[PBE] yttrium scandium gallium nitride (YScGaN3) (Cmmm, #65): m_h* (harmonic average over directions) = 0.364 mₑ
[PBEsol] barium cadmium phosphide (BaCd2P2) (P-3m1, #164): m_h* (harmonic average over directions) = 0.127 mₑ
[LDA] TiSiO4 (P-421m, #113): m_h* (harmonic average over directions) = 1.867 mₑ
[AM05] HfSiO4 (P-6m2, #187), biaxially strained by -1.5% in the (0001) plane (remark: doubtful): m_h* (harmonic average over directions) = 1.962 mₑ